Simulation summary

When AlOCl (Pmmn) is calculated with r2SCAN+D4, the net moment is 0.00 μB per atom. We ran r²SCAN on Ba5Cl2F8 (R3m) and found that its net moment is 0.00 μB per atom. We ran r2SCAN+rVV10 on RbTl2F3 (C2/c) and found that its net moment is 0.00 μB per atom. We ran r²SCAN on wurtzite LaN and found that its net moment is 0.00 μB per atom. We ran GGA-PBE on Th2Os2I (P-6m2) and found that its net moment is 0.00 μB per atom. When SrGeF6 (R-3m) is calculated with r²SCAN, the net moment is 0.00 μB per atom. When ThZrN2 (R-3m) is calculated with r²SCAN, the net moment is 0.00 μB per atom. We ran r²SCAN on BaNd2CuO5 (P4/mbm) (remark: 4f moments left out; the magnetic order is undecided) and found that its net moment is 0.11 μB per atom.